Q: What does r2SCAN molecular dynamics give for the recoil ejection of HfF from the surface of rearranged form of amorphous HfO2 with F, then modified (O replaced by 2 F: 3.3 per nm²) (kick along the outward normal to the group HfF as a whole, which has 6 Hf-F bonds to the surface and whose Hf lies 1.82 Å below the highest atom, 1.19 nm² cell at 0 K, one trajectory after a recoil of 15.9 eV) (remark: may be off, as the trajectory didn't conserve energy well; a learned potential made the glass)?
A: The angle of its flight from the normal (as the HfF5 comes clear) is 17 degrees, the kinetic energy of its lateral motion (as the HfF5 comes clear) is 0.40 eV, the kinetic energy of its rotation and vibration (as the HfF5 comes clear) is 1.36 eV, the kinetic energy of the slab (as the HfF5 comes clear) is 1.64 eV and the largest displacement in the slab (as the HfF5 comes clear) is 1.85 Å.